First-principles data

## C6N6O3 (P2_1)
rVV10 results
calculated smallest direct gap: 2.672 eV

## Ag3F7Ge (R3m)
GGA-PBEsol results
mean electron mass: 0.43 electron masses

## C14H16Cl2N2O6 (P-1), (100) biaxial strain, ε = -1.2%
r²SCAN+D3(BJ) results
remark: doubtful
hole mass (harmonic mean over directions): 4.706 m_e

## SSeSn (P6_3mc), (0001) biaxial strain, ε = +3%
PET-OMat-S+D3(BJ) (machine-learned potential) results
lowest optical phonon at the zone centre (negative if imaginary): 27.28 cm⁻¹

## ordered In0.5Ga0.5As0.25Sb0.75 (P4mm)
HSE results
density of states within about 0.2 eV of the Fermi level: 0.421 states/eV per atom

## Ba3MnO4 (R-3c)
PET-OMat-S (machine-learned potential) results
lowest optical phonon at the zone centre (negative if imaginary): 48.56 cm⁻¹

## Pb2SnTiO6 (Fm-3m)
r²SCAN results
hole mass (harmonic mean over directions): 0.574 m_e

## gold(III) chloride (P2_1/c), (001) biaxial strain, ε = -1%
DFT-LDA results
remark: doubtful
hole mass (harmonic mean over directions): 3.179 m_e